ScCuTe2 [P3m1]; PBE; mean atomic volume 26.4 Å³/atom
Pt2LaGeSi [Pmm2, no. 25]; MS2 (remark: doubtful: it includes the strain energy of another functional's geometry); formation energy from the elements -1.03 eV atom⁻¹
ordered Mg0.25Zn0.75O [Cm, no. 8], +0.5% uniaxial strain along [001]; PBEsol; electron effective mass 0.20 mₑ
Ga3NO3 [P6_3/m, no. 176], -2.4% biaxial strain in the (10-10) plane; PBEsol; strain energy 10.22 meV atom⁻¹; half-trace of the in-plane stress tensor (compression negative) -5.078 GPa